Calculated properties

[RPBE//r2SCAN+rVV10] hydroxylated α-cristobalite SiO₂(101) (single silanols, 4.9 OH/nm²), reaction O-H* + SiH3(NMe2) → O-SiH3* + HNMe2 (first ligand exchange), 1.63 nm² cell (remark: r2SCAN+rVV10 missed its lab check on barriers): reaction barrier with respect to the adsorbed initial state = 0.54 eV, transition-state energy relative to the separated reactants = 0.39 eV, E_a,rev (from adsorbed products) = 0.80 eV, overall E_a (max. rise from any state to a later state, incl. desorption) = 0.54 eV
[r2SCAN+rVV10] H-terminated Si(100)-(2×1), one H per surface dimer atom, reaction Si-H* + HfCp2Cl2 → Si-Cl* + HfH(C5H5)2Cl (HfCp2Cl2 = dichlorobis(cyclopentadienyl)hafnium), 1.18 nm² cell (remark: this method missed its lab check on barriers): reaction barrier from the adsorbed state = 1.36 eV, transition-state energy relative to the separated reactants = 0.81 eV